* hexagonal PbAl₅Ba₅ (P-6m2, #187): linear response in PBEsol electron-phonon coupling λ 0.39
* hexagonal ZnMg₂BN₃ (P-6m2, #187): r2SCAN+rVV10 net magnetic moment 0.00 μB/atom